With r2SCAN+U, we obtain for CrRhSnO₆ [P4₂nm, #102] a per-atom electron population of the occupied Sn(5p) states of 0.8, a centroid of the occupied Sn 5p PDOS (E_F = 0) of -5.12 eV, a per-atom electron population of the occupied O(2p) states of 4.9 and a centroid of the occupied O 2p PDOS (E_F = 0) of -3.74 eV.